Computed values

| Compound | Space group | System | Theory | Result |
|---|---|---|---|---|
| AgMnS2 | Cm | - | r2SCAN | mean atomic volume 18.7 Å³ per atom |
| Ca4RuIr2 | C2/m | - | r2SCAN | calcium 3d density of states at the Fermi energy per eV per calcium atom 0.16; ruthenium 4d density of states at the Fermi energy per eV per ruthenium atom 0.27; iridium 5d density of states at the Fermi energy per eV per iridium atom 0.19 |
| C14H18O10S2 | P-1 | - | r2SCAN+rVV10 shifted to the HSE06 gap | index of refraction at 54° to the b-axis for a wavelength of 589 nm 1.57; index of refraction at 37° to the b-axis for a wavelength of 589 nm 1.75; n(589 nm) at 36° from c 1.79 |
| Hf4C2BiSb | P-6m2 | - | r2SCAN | resistivity–mean free path product along the worst axis 43.7 ×10⁻¹⁶ Ω m² |
| Y5Sn2Si2 | Cmce | 119Sn Mössbauer spectrum | r2SCAN | Sn isomer shift relative to CaSnO3 or SnO2 1.92 mm/s; ΔEQ(Sn) -1.13 mm/s; electric field gradient (EFG) Vzz at tin nuclei 13.4 ×10²¹ V/m²; asymmetry parameter η of the Sn EFG tensor 0.30 |
| Hf3NiSi3 | C2/m | - | r2SCAN | mean Bader basin volume V_Bader of Hf 14.3 Å^3; mean Bader basin volume V_Bader of Ni 14.0 Å^3; mean Bader basin volume V_Bader of Si 18.1 Å^3 |
| MgCdZn2S4 | I-42m | - | r2SCAN shifted to the HSE06 gap | lowest photon energy with direct absorption coefficient α_dir ≥ 1 μm⁻¹ 3.24 eV; calculated E_onset − Eg 0.03 eV; lowest photon energy with direct absorption coefficient α_dir ≥ 10 μm⁻¹ 4.32 eV; α_dir(589 nm) 0.00 per μm; ideal PCE at 0.5 μm absorber thickness (direct transitions only) 2.5 % |
| Fe3Al2Si | P63/mmc | - | r2SCAN | imaginary part of the interband dielectric function at 0.5 eV 49; imaginary part of the interband dielectric function at 0.75 eV 36; imaginary part of the interband dielectric function at 1 eV 35; imaginary part of the interband dielectric function at 1.25 eV 32; imaginary part of the interband dielectric function at 1.5 eV 25; imaginary part of the interband dielectric function at 2 eV 22 |